We ran r2SCAN+rVV10 on a surface O atom (bonded to Hf, and to Si of the adsorbate; accepting an H bond from O; level with the adsorbate-free surface's top heavy atom) beside the adsorbed product of the step O-H* + SiMe3(NMe2) → O-SiMe3* + HNMe2 on a-HfO2 with OH coverage of 6.7 nm⁻² (surface coverage 0.84 nm⁻²) (remark: one small patch, and a learned potential made the glass; the product may have lower forms) and found that its O-Hf bond distance is 2.02 Å, its r(O_surf–Si_ads) is 1.63 Å and its H···acceptor distance of the hydrogen bond accepted from O is 2.29 Å.